Simulation summary

| Compound | Space group | Theory | Effective mass of electrons [m₀] |
|---|---|---|---|
| cesium sodium zinc antimonide (CsNaZn2Sb2) | P-3m1, #164 | PBEsol | 0.06 |
| zinc chromium oxide (ZnCrO4) | P2/c, #13 | LDA+U | 1.04 |